Simulation summary

Crystal & Symmetry & Case & Method & Remark & Result & measured \\
\hline
Sn$_{4}$TeS$_{3}$Se$_{4}$ & P3m1 & two-dimensional (2D) nanosheet, 1 layer & HSE06@PBE & - & ionization potential 6.40 eV & - \\
InSb(110) surface & - & 4.7 Å film & HSE03 & - & ionization potential 5.11 eV & ionisation energy = 4.77 eV (single crystal, (110) face, photoelectric threshold) \\
BP & P$\bar{6}$m2 & two-dimensional (2D) nanosheet, 1 layer & optB86b-vdW & - & computed band gap 0.94 eV & bulk BP (adamantine, F-43m): band gap = 2.0 eV (300 K) \\
Sn$_{4}$S$_{6}$TeSe & Pm & - & r2SCAN & doubtful: it includes the strain energy of another functional's geometry & heat of formation -0.42 eV atom⁻¹ & - \\
MnZnTe$_{2}$(10$\bar{1}$0) surface & P$\bar{3}$m1 & 14.2 Å film & PBE & - & average DOS within approximately ±0.2 eV of the Fermi level 0.353 states/eV per atom; spin polarization ratio near the Fermi energy 9.38 %; highest spin magnetic moment among all atomic sites 4.231 Bohr magnetons & - \\
Cs2LaYZn2Te6 & C2/m & - & r²SCAN+SOC & - & computed band gap 1.69 eV & - \\
InAl$_{2}$P$_{3}$ & P3m1 & substitutional Si on the Al site (SiAl) (site 2 of 2), 1 in 8 & LDA & doubtful: the moment doesn't fit the electron count, so bands are partly filled on this k-mesh & total magnetization of the cell 0.524 Bohr magnetons; highest spin magnetic moment among all atomic sites 0.149 Bohr magnetons & - \\
CuAlCr$_{4}$S$_{8}$ & I$\bar{4}$m2 & - & PBEsol & doubtful: the moment doesn't fit the electron count, so bands are partly filled on this k-mesh & computed energy separation between the highest filled and lowest empty states 0.000 eV & - \\